harmonic transition-state theory on r²SCAN+rVV10//rev-vdW-DF2 predicts that the reaction Ru(dmbd)(CO)3* → Ru(dmbd)(CO)2* + CO* on Ru(10-15) precovered with 5.9 NH per nm² (1.69 nm² cell, dmbd: 2,3-dimethylbutadiene) (remark: the same calculation in rev-vdW-DF2 missed its lab check on clean surfaces' barriers; the layer rearranges into a higher form than its reference, and a lower one may exist; an adsorbed state may be short-lived; the barrier may be far too high, as the path may not begin at the reactant's lowest pose; the search may have missed a lower arrangement of the layer; the barrier may be far too high, as the top wasn't joined to the reactant; no saddle, as the path falls straight to the products; may be too fast, as any rise to the separated fragments isn't counted) has a log10 k_fwd (s⁻¹) at 200 °C of 7.4, a log10 k_fwd (s⁻¹) at 300 °C of 8.5 and a log10 k_fwd (s⁻¹) at 400 °C of 9.3.
harmonic transition-state theory on RPBE//rev-vdW-DF2 predicts that the reaction HfHCpCl* → HfHCl* + (Cp)* on Hf/N-terminated HfN(100) (remark: close to its periodic image, so may depend on the cell's size; a much lower path may exist; DFT didn't follow the whole path) has a log10 k_fwd (s⁻¹) at 200 °C of -4.7, a log10 k_fwd (s⁻¹) at 300 °C of -1.6, a log10 k_fwd (s⁻¹) at 400 °C of 0.6 and a 300 °C reverse rate constant per site at unit coverages, log10(k/s⁻¹) of 6.7.
harmonic transition-state theory on r²SCAN+rVV10//rev-vdW-DF2 gives SiFI* → SiI* + F* on the Si-terminated Mo₅Si₃(110) surface (remark: the same calculation in rev-vdW-DF2 missed its lab check on barriers) a log10 k_fwd (s⁻¹) at 200 °C of 2.8, a log10 k_fwd (s⁻¹) at 300 °C of 4.5, a log10 k_fwd (s⁻¹) at 400 °C of 5.7 and a 300 °C reverse rate constant per site at unit coverages, log10(k/s⁻¹) of 7.1.
harmonic transition-state theory on r²SCAN+rVV10//rev-vdW-DF2 gives the reaction Ir(acac)(CO)2* → Ir(CO)2* + acac* on Ir(111) precovered with 23.0 B per nm² (1.61 nm² cell, acac: acetylacetonate) (remark: the same calculation in rev-vdW-DF2 missed its lab check on clean surfaces' barriers; the layer has a lower arrangement that the search missed; the search may have missed a lower arrangement of the layer; DFT didn't follow the whole path; may be too fast, as any rise to the separated fragments isn't counted) a log10 k_fwd (s⁻¹) at 200 °C of 5.7, a log10 k_fwd (s⁻¹) at 300 °C of 7.2, a log10 k_fwd (s⁻¹) at 400 °C of 8.2 and a log10 of the probability of reaction per surface impingement from the gas at 300 °C of 0.0.
harmonic transition-state theory on optB88-vdW//rev-vdW-DF2 gives the decomposition of surface-bound RhH(CO)₄ to surface-bound Rh(CO)₄ and hydrogen adatom on Rh(111) (remark: the same calculation in rev-vdW-DF2 missed its lab check on barriers; a bond is so stretched that an adsorbate may be little more than its pieces; it probably has a faster way to split) a log10 k_fwd (s⁻¹) at 200 °C of 12.8, a log10 k_fwd (s⁻¹) at 300 °C of 12.9 and a log10 k_fwd (s⁻¹) at 400 °C of 12.9.
harmonic transition-state theory on RPBE//rev-vdW-DF2 gives the reaction Al(CH₃CH(CH₂)CH₃)2(EtCp)* → Al(CH₃CH(CH₂)CH₃)(EtCp)* + CH₃CH(CH₂)CH₃* on Al/Ir-terminated IrAl(110) (remark: an adsorbate's ring lies on the surface, and has nearly left its metal; only an estimate, as no saddle converged) a log10 k_fwd (s⁻¹) at 200 °C of 8.7, a log10 k_fwd (s⁻¹) at 300 °C of 9.5, a log10 k_fwd (s⁻¹) at 400 °C of 10.1 and a 300 °C reverse rate constant per site at unit coverages, log10(k/s⁻¹) of 2.4.
harmonic transition-state theory on optB88-vdW//rev-vdW-DF2 predicts that the reaction Pt(CH2CHCH2)2* → Pt(CH2CHCH2)* + CH2CHCH2* on Si-terminated PtSi(011) (axes b < a < c) precovered with 3.8 CH3 per nm² (1.58 nm² cell) (remark: the same calculation in rev-vdW-DF2 missed its lab check on clean surfaces' barriers; the layer rearranges into a higher form than its reference, and a lower one may exist; only an estimate, as no saddle converged; may be too fast, as any rise to the separated fragments isn't counted) has a log10 k_fwd (s⁻¹) at 200 °C of 10.3, a log10 k_fwd (s⁻¹) at 300 °C of 10.9, a log10 k_fwd (s⁻¹) at 400 °C of 11.3 and a common logarithm of the reaction probability per surface collision from the gas phase at 300 °C, layer blocking not included of 0.0.
harmonic transition-state theory on r²SCAN+rVV10//rev-vdW-DF2 gives the SiH₃Cl* → SiH₃* + Cl* elementary reaction on Si-terminated NiSi₂ ((111) facet) with an Cl precoverage of 9.5 per nm² (1.15 nm² cell) (remark: the same calculation in rev-vdW-DF2 missed its lab check on clean surfaces' barriers; the surface itself rearranges; the layer rearranges into a higher form than its reference, and a lower one may exist) a log10 k_fwd (s⁻¹) at 200 °C of -24.8, a log10 k_fwd (s⁻¹) at 300 °C of -18.6, a log10 k_fwd (s⁻¹) at 400 °C of -14.3, a 300 °C reverse rate constant per site at unit coverages, log10(k/s⁻¹) of -4.5 and a common logarithm of the reaction probability per surface collision from the gas phase at 300 °C, layer blocking not included of -31.4.
harmonic transition-state theory on RPBE//rev-vdW-DF2 gives WBr₅* dissociation into WBr₄* and Br* on the Si-terminated (112) surface of tetragonal WSi₂ with 5.6 preadsorbed I atoms per nm² (1.24 nm² cell) (remark: the surface itself rearranges; the layer has a lower arrangement that the search missed; the layer rearranges into a higher form than its reference, and a lower one may exist; may include a further rebuilding of the surface; may be too fast, as any rise to the separated fragments isn't counted; the reactant is unbound in this method, so this means little) a log10 k_fwd (s⁻¹) at 200 °C of -3.6, a log10 k_fwd (s⁻¹) at 300 °C of -0.9 and a log10 k_fwd (s⁻¹) at 400 °C of 1.1.
harmonic transition-state theory on RPBE//rev-vdW-DF2 predicts that the reaction Ni(PF3)4* → Ni(PF3)3* + PF3* on Ni/Si-terminated NiSi(111) precovered with 3.9 I per nm² (1.54 nm² cell) (remark: may be too fast, as any rise to the separated fragments isn't counted; the reactant is unbound in this method, so this means little) has a log10 k_fwd (s⁻¹) at 200 °C of 2.1, a log10 k_fwd (s⁻¹) at 300 °C of 4.2 and a log10 k_fwd (s⁻¹) at 400 °C of 5.7.
harmonic transition-state theory on optB88-vdW//rev-vdW-DF2 gives the reaction MoO2Br2* → MoOBr2* + O* on Mo(321) precovered with 5.4 Al per nm² (1.11 nm² cell) (remark: the same calculation in rev-vdW-DF2 missed its lab check on clean surfaces' barriers; it may split as it lands; may be too fast, as any rise to the separated fragments isn't counted) a log10 k_fwd (s⁻¹) at 200 °C of 9.5, a log10 k_fwd (s⁻¹) at 300 °C of 10.1 and a log10 k_fwd (s⁻¹) at 400 °C of 10.5.
harmonic transition-state theory on RPBE//rev-vdW-DF2 predicts that CHCCHCCF₂(ads) → CCCHCCF₂(ads) + H(ads) on Al/Cu-terminated θ-CuAl₂(101) (remark: the surface itself rearranges) has a log10 k_fwd (s⁻¹) at 200 °C of 1.1, a log10 k_fwd (s⁻¹) at 300 °C of 3.3, a log10 k_fwd (s⁻¹) at 400 °C of 4.9, a 300 °C reverse rate constant per site at unit coverages, log10(k/s⁻¹) of 3.7 and a log10 of the probability of reaction per surface impingement from the gas at 300 °C of -1.4.
harmonic transition-state theory on RPBE//rev-vdW-DF2 gives the reaction Si2H6* → SiH3SiH2* + H* on Si-terminated CoSi2(111) precovered with 2.7 Me-amd per nm² (1.49 nm² cell, Me-amd: N,N'-dimethylacetamidinate) (remark: the layer has a lower arrangement that the search missed) a log10 k_fwd (s⁻¹) at 200 °C of -3.1, a log10 k_fwd (s⁻¹) at 300 °C of -0.5, a log10 k_fwd (s⁻¹) at 400 °C of 1.3 and a common logarithm of the reaction probability per surface collision from the gas phase at 300 °C, layer blocking not included of -14.5.
harmonic transition-state theory on RPBE//rev-vdW-DF2 predicts that hydrogen transfer from adsorbed Ta(CH₃O)₂(NH₂) to the N-terminated ε-TaN(101̄1) surface to form adsorbed Ta(CH₃O)₂(NH) (remark: the barrier may be too low, as DFT didn't follow the whole path) has a log10 k_fwd (s⁻¹) at 200 °C of 8.2, a log10 k_fwd (s⁻¹) at 300 °C of 9.2, a log10 k_fwd (s⁻¹) at 400 °C of 9.9 and a 300 °C reverse rate constant per site at unit coverages, log10(k/s⁻¹) of -4.5.
harmonic transition-state theory on optB88-vdW//rev-vdW-DF2 predicts that the surface step Al(hfac)* → Al* + hfac* on Cu(111) (hfac: hexafluoroacetylacetonate) (remark: the same calculation in rev-vdW-DF2 missed its lab check on barriers) has a log10 k_fwd (s⁻¹) at 200 °C of -8.3, a log10 k_fwd (s⁻¹) at 300 °C of -4.3, a log10 k_fwd (s⁻¹) at 400 °C of -1.5 and a 300 °C reverse rate constant per site at unit coverages, log10(k/s⁻¹) of 13.1.
harmonic transition-state theory on rev-vdW-DF2 predicts that the reaction Sc(cyclo[CCHCHCHCH])(Cp)* → Sc(Cp)* + cyclo[CCHCHCHCH]* on Sc/Si-terminated ScSi(010) (axes c < a < b) (remark: this method missed its lab check on barriers; a much lower path may exist; no saddle, and the path may rise further) has a log10 k_fwd (s⁻¹) at 200 °C of -8.9, a log10 k_fwd (s⁻¹) at 300 °C of -4.9, a log10 k_fwd (s⁻¹) at 400 °C of -2.1 and a 300 °C reverse rate constant per site at unit coverages, log10(k/s⁻¹) of 8.4.